DFT results

Mo$_{2}$MgO$_{4}$ [Fd-3m, #227] | r²SCAN+U+rVV10, without spin-orbit coupling, averaged at 300 K, over all directions | direction-averaged hole mass 2.47 m_e
In$_{3}$Ag$_{4}$Na$_{2}$ [P-3m1, #164], (0001)-oriented surface | the study of adsorption in BEEF-vdW (on RPBE's structures) | standard deviation of the hydrogen adsorption energy over the BEEF-vdW ensemble 0.12 eV | standard deviation of the chlorine adsorption energy over the BEEF-vdW ensemble 0.21 eV | BEEF-vdW ensemble uncertainty in the adsorption energy difference between H and Cl 0.26 eV
Ba16Zr12Ti3SiO48 [I4mm] | r²SCANh | calculated electronic band gap 3.91 eV
SnNaN [P6$_{3}$mc, #186] | HSE06 hybrid DFT | calculated electronic band gap 1.79 eV